Calculated properties

tetragonal Au₃CaSi [P4/nmm]
functional: DFT (r2SCAN)
real part of the dielectric constant at a wavelength of 633 nm: -9.3
ε2 at 633 nm: 13

orthorhombic Ca₄Ge₃Pd [Pmm2]
functional: DFT (r2SCAN)
real part of the dielectric constant at a wavelength of 633 nm: 7.4
ε2 at 633 nm: 13

orthorhombic B₆RhY₂ [Pbam]
functional: DFT (r2SCAN)
real part of the dielectric constant at a wavelength of 633 nm: 7.6
ε2 at 633 nm: 15

BaPt3GaSi [Cmcm]
functional: DFT (r2SCAN)
real part of the dielectric constant at a wavelength of 633 nm: 0.30
ε2 at 633 nm: 12

trigonal HfN₃Sc₂ [P3̄m1]
functional: DFT (r2SCAN)
real part of the dielectric constant at a wavelength of 633 nm: -1.4
ε2 at 633 nm: 0.57

Ca6RhPt [Amm2]
functional: r2SCAN+rVV10
real part of the dielectric constant at a wavelength of 633 nm: -6.6
ε2 at 633 nm: 9.8

monoclinic Be₂Lu₃Si₄ [C2/m]
functional: DFT (r2SCAN)
real part of the dielectric constant at a wavelength of 633 nm: 8.9
ε2 at 633 nm: 23

cubic AgCa₂Sn [Fm3̄m]
functional: DFT (r2SCAN)
real part of the dielectric constant at a wavelength of 633 nm: -0.72
ε2 at 633 nm: 15

monoclinic Ir₃Ru₃V₂ [Pm]
functional: DFT (r2SCAN)
real part of the dielectric constant at a wavelength of 633 nm: 15
ε2 at 633 nm: 45

Hf2RuB2 [P4/mbm]
functional: DFT (r2SCAN)
real part of the dielectric constant at a wavelength of 633 nm: 9.4
ε2 at 633 nm: 20

monoclinic GePtSe [P2₁/c]
functional: DFT (r2SCAN)
real part of the dielectric constant at a wavelength of 633 nm: 27
ε2 at 633 nm: 18

orthorhombic BaNiSn₃ [Pmn2₁]
functional: DFT (r2SCAN)
real part of the dielectric constant at a wavelength of 633 nm: -7.2
ε2 at 633 nm: 21